Simulation summary

Compound & System & Functional & Force pulling the MoCl2 back (at 16.03 fs) [eV/Å] & Force pulling the MoCl2 back (at 32.97 fs) [eV/Å] & Force pulling the MoCl2 back (at 54.46 fs) [eV/Å] & Force pulling the MoCl2 back (at 79.67 fs) [eV/Å] & Force pulling the MoCl2 back (at 105.93 fs) [eV/Å] & Force pulling the MoCl2 back (at 146.12 fs) [eV/Å] \\
\hline
initially bare Mo(110), then modified (added Cl: 7.2 per nm²) & recoil ejection of MoCl2 from the surface, kick along the outward normal to the group MoCl2 as a whole with ligands that it shared with its neighbours, which has 10 Mo-Mo and 4 Cl-Mo bonds to the surface and whose Mo lies 1.90 Å below the highest atom, 0.84 nm² cell at 0 K, one trajectory after a recoil of 9.827 eV & r²SCAN molecular dynamics & 4.21 & 4.79 & 2.74 & 2.18 & 2.02 & 1.34 \\